First-principles data

DFT (r2SCAN) run on amorphous indium gallium zinc oxide with an atomic ratio of In:Ga:Zn = 1:4:1, 12 O atoms (those within 4 Å of the defect) at interstitial H (charge -1; as H on metal; nearest metals Ga at 1.7 Å, Zn at 1.9 Å, Ga at 2.5 Å, Ga at 2.6 Å and Ga at 3.2 Å) (remark: not checked against measurements; a learned potential made the glass; usually not the lowest form at this charge; without the cell's charged background, about 0.2 eV higher per unit of positive charge) finished: mean initial-state O 1s binding-energy shift (relative to the same atoms without the defect) = -0.15 eV
r2SCAN+rVV10 run on initially bare Nb(110), after adsorbing 13.0 S per nm², 0.92 nm² cell (remark: a rebuilt layer, which a real surface needn't reach; from a provisional projection) finished: mean ICOHP of the intact back bonds to Nb before the modification (lifted surface Nb bonded to 1 S of the added atoms) = -1.94 eV, mean ICOHP of the intact back bonds to Nb after the modification (lifted surface Nb bonded to 1 S of the added atoms) = -1.76 eV
DFT (r2SCAN) run on Sc at the coincidence interface of Mo(110) with TiN(001), one solute atom per 0.84 nm², matched at 12:10 surface cells, rotated by 26.2°, TiN strained by -1.9% and -4.1% (remark: this method missed its lab check; an idealized interface, with no sites tried inside the TiN; the fracture surfaces are metastable) finished: Rice-Wang change in the work of separation per solute atom (negative if embrittling) (solute on the TiN fracture surface) = 2.70 eV, change in the work of separation per area (solute on the TiN fracture surface) = 0.51 J/m²
dielectric-dependent range-separated hybrid r2SCAN run on Pd adatom defect on a suspended 1T-SnSe2 monolayer finished: most stable charge with Fermi level in mid gap = 0.00 e, highest stable charge = 1 e, lowest stable charge = 0.00 e